bare RuAl(110), surface Ru atom (bonded to 6 Al and 4 Ru, and to Si of the adsorbate; 0.1 Å above the adsorbate-free surface's top heavy atom; one of 2 alike) beside intact adsorbed SiH2, coverage 1.00 per nm²
functional: r²SCAN ΔSCF on r²SCAN+rVV10 geometries
remark: its lab check passed, but had no case like this; at best metastable, as a reacted form is lower
core-level Ru 3d5/2 binding-energy shift (relative to the substrate's own line): 0.14 eV
initial-state part of the Ru 3d5/2 shift (relative to the substrate's own line): 0.17 eV
final-state (screening) part of the Ru 3d5/2 shift (relative to the substrate's own line): -0.03 eV